{"compound": "Al1 Fe6 Ga2", "space_group": "C2/m, #12", "system": "neutral Al-on-Fe antisite defect (next to 1 Al, 9 Fe and 4 Ga), calculated in a cell of 27 atoms", "method": "r2SCAN", "avg. 1NN radial relaxation around the defect (+ outward, − inward) [angstrom]": 0.020, "max. displacement of host atoms [angstrom]": 0.078}
{"compound": "Ca1 Mg5 Se6(010) surface", "space_group": "C2/m, #12", "system": "11.7 Å slab", "method": "HSE06", "nearest-neighbor distance averaged over all atoms [angstrom]": 2.625, "separation of the film's two opposite outermost atomic planes [angstrom]": 10.24, "minimum nearest-neighbour distance [angstrom]": 2.584}
{"compound": "As1 In1 Pd3", "space_group": "P1, #1", "method": "HSE06", "density of states N(E) averaged over approximately EF ± 0.4 eV [states/eV per atom]": 0.297}
{"compound": "Ge1 Ti1 Zr1", "space_group": "P6̄2m, #189", "method": "PET-MAD-S 1.6 (machine-learned potential)", "Voigt–Reuss–Hill shear modulus [GPa]": 58.54, "E_VRH [GPa]": 149.0, "c11 [GPa]": 186.7, "c12 [GPa]": 72.87, "c13 [GPa]": 79.04, "c33 [GPa]": 149.9}
{"compound": "Al2 Ir3 Mn1(101̄0) surface", "space_group": "P3̄m1, #164", "system": "11.0 Å slab", "method": "PBEsol", "surface energy per unit area [J m⁻²]": 2.65}
{"compound": "Cu2 Ge1 S2 Te1", "space_group": "Imm2, #44", "method": "PBEsol+U", "electron band mass [m0]": 0.24}
{"compound": "TiPo", "space_group": "P63/mmc", "system": "(11-20) surface, 5.6 Å film", "method": "LDA", "density of states N(E) averaged over approximately EF ± 0.4 eV [states/eV per atom]": 1.193}
{"compound": "F6 Na1 Sr1 V1", "space_group": "P312, #149", "system": "neutral H interstitial, calculated in a cell of 27 atoms", "method": "PBEsol", "total magnetization of the cell [μB]": 7, "maximum spin magnetic moment on a single atom [μB]": 1.992}
{"compound": "Ca1 O3 Pd1", "space_group": "Cmcm, #63", "system": "neutral Pd-on-Ca antisite defect, calculated in a cell of 30 atoms", "method": "revTPSS", "total magnetization of the cell [μB]": 2, "maximum spin magnetic moment on a single atom [μB]": 1.004}
{"compound": "Au1 Pt2 Zn7(112̄0) surface", "space_group": "P3m1, #156", "system": "8.5 Å slab", "method": "r2SCAN+D3(BJ)-ATM+SOC", "density of states N(E) averaged over approximately EF ± 0.2 eV [states/eV per atom]": 0.332}
{"compound": "Cd1 Mg4 O6 Zn1", "space_group": "C2/m, #12", "system": "neutral vacant Zn site, calculated in a cell of 48 atoms", "method": "r2SCAN", "avg. 1NN radial relaxation around the defect (+ outward, − inward) [angstrom]": 0.171, "max. displacement of host atoms [angstrom]": 0.175}
{"compound": "Co2 Pt1 Si2(100) surface", "space_group": "P4/mbm, #127", "system": "9.9 Å slab", "method": "r2SCAN", "density of states N(E) averaged over approximately EF ± 0.2 eV [states/eV per atom]": 0.491, "spin polarization ratio near the Fermi energy [%]": -0.95, "maximum spin magnetic moment on a single atom [μB]": 1.565}
{"compound": "C1 Sn2 Y4(100) surface", "space_group": "I4/mmm, #139", "system": "4.7 Å slab", "method": "HISS", "calculated minimum direct band gap [eV]": 0.812}
{"compound": "Bi4 Sb2 Se1 Te8", "system": "ultrathin sheet", "method": "HSE06", "EA [eV]": 4.37}
{"compound": "ordered MoSSe₀.₅Te₀.₅", "system": "ultrathin sheet", "method": "r2SCAN", "unit-cell edge length a [angstrom]": 3.307, "lattice parameter b [angstrom]": 5.687, "height difference Δz between the highest and lowest atoms [angstrom]": 3.634}
{"compound": "Cu3 Ga2 Mg1", "space_group": "P6₃/mmc, #194", "method": "r2SCAN", "unit-cell edge length a [angstrom]": 4.152, "c [angstrom]": 11.37}
{"compound": "As1 Sc1 Te1(010) surface", "space_group": "Pnma, #62", "system": "5.8 Å slab", "method": "r2SCAN", "surface energy per unit area [J m⁻²]": 0.96}
{"compound": "C4 Ca1 O4(110) surface", "space_group": "I4₁/amd, #141", "system": "9.7 Å slab", "method": "HSE06", "surface energy per unit area [J m⁻²]": 0.35}
{"compound": "ordered Hf₀.₅Ti₀.₅S₀.₅Se₁.₅", "space_group": "Pm, #6", "system": "ultrathin sheet, 1 monolayer", "method": "r2SCAN", "EA [eV]": 5.45}
{"compound": "Cu1 Hf1 Ir1 Sc1(110) surface", "space_group": "F4̄3m, #216", "system": "11.4 Å slab", "method": "PBEsol", "electron work function [eV]": 3.91}
{"compound": "IrInO4", "space_group": "P2/c", "method": "SevenNet-l3i5 (machine-learned potential)", "remark": "without LO-TO splitting", "ω_max(Γ) [cm-1]": 687}
{"compound": "Ag2 Co1 F6 Pd1(110) surface", "space_group": "P1̄, #2", "system": "6.4 Å slab", "method": "HSEsol", "EA [eV]": 5.68}
{"compound": "Al1 Hf1 Pd5", "space_group": "P4/mmm, #123", "method": "optB88-vdW", "remark": "doubtful: it includes the strain energy of another functional's geometry", "heat of formation [eV/atom]": -0.81}
{"compound": "Sb6 Se1 Te8", "space_group": "C2/m, #12", "system": "ultrathin sheet, 2L", "method": "rVV10", "energy of cleavage [J m⁻²]": 0.43}